r2SCAN on HSE06 geometries run on silicon, Zn_i defect, charge +1, spin 1/2, about Td symmetry, nucleus: Si with 4 Si at 2.35 to 2.36 Å, 9.73 Å from the atom with the most spin, mean of 12 alike (remark: probably depends on the cell's size) finished: N↑ − N↓ in the atom's Voronoi cell = 0.005 electrons
r2SCAN+rVV10 run on amorphous Al2O3 with 7.2 OH per nm², reaction O-H* + Mo(NtBu)2(NMe2)2 → O-Mo(NtBu)2(NMe2)* + HNMe2 (Mo(NtBu)2(NMe2)2 = bis(tert-butylimido)bis(dimethylamido)molybdenum) at a full inhibitor layer of aniline (bound by aniline + OH* → C6H6N* + H2O; 4.5 per nm²), 1.11 nm² cell (remark: not checked against measurements; a surface atom is drawn up, over an unknown barrier; crowded by its periodic images; from a constrained structure, not a true saddle; one patch of a glass that a learned potential made; the slab has a lower form) finished: activation energy from the adsorbed state = 10.39 eV
DFT-r2SCAN run on H in an interstitial site at the commensurate CoAl(110)/3C-SiC(111) interface with Si termination on the SiC side, ground-state interstitial site, one solute per 0.90 nm² of interface, 8:11 surface-cell match, rotation angle 12.4°, SiC under 3.1% and -3.3% in-plane strain (remark: not checked against measurements; an idealized interface, with no sites tried inside the SiC; the host has moments that may be an artifact; may not be fully relaxed; the interface was relaxed in a higher electronic state) finished: segregation energy from the CoAl lattice interior, interstitial reference site (negative = stable segregation) = -1.05 eV
RPBE + transition-state theory with r2SCAN vibrations run on calcium monosilicide (Cmcm), silicon-on-calcium-site plus calcium monovacancy pair (remark: the same calculation in r2SCAN missed its lab check on diffusion in compounds; a lower path may exist) finished: lg D of the migrating defect in the [010] direction (b axis), D in cm² s⁻¹, 300 °C = -9.4
rev-vdW-DF2 on r2SCAN+rVV10 geometries run on a-Hf2Si2O5N2, reaction Si-N + H2O → Si-OH + H-N of one molecule with one Si-N bond, at one 1.69 Å bond picked as typical, with the attacked Si bonded to 3 O and 1 N, and the leaving N to 2 Si and 1 Hf at angles of 121° and 139° to the bond (remark: not checked against measurements; a learned potential made the glass; other bonds change too; the search is unsure in glasses with a metal) finished: insertion energy of the intact molecule from the gas phase to a site beside the bond in the empty glass = -0.16 eV
DFT-HSE06 run on interstitial H in amorphous In-Ga-Zn oxide (In:Ga:Zn = 1:2:1), 171-atom sample no. 6 (remark: a learned potential made the glass; the activation energy is too high, to judge by measurements) finished: migration energy for long-range transport measured from the global-minimum site, charge state +1 = 1.32 eV
HSE06-D3(BJ)//r2SCAN+rVV10 run on (001) surface of SnF4, reaction Sn(hfac)* + 3 F* → Sn vacancy + SnF3(hfac)(g) at a top Sn atom (originally bonded to 6 F), A = 1.65 nm² per surface cell (remark: not checked against measurements) finished: desorption energy of the volatile etch product = 3.72 eV
r2SCAN-D4//ωB97X-D3(BJ) run on the gas-phase dissociative electron attachment e⁻ + C2H6 → C2H5⁻ + H, parent molecule: ethane (remark: not checked against measurements) finished: thermochemical reaction threshold ΔE(0 K) = 4.48 eV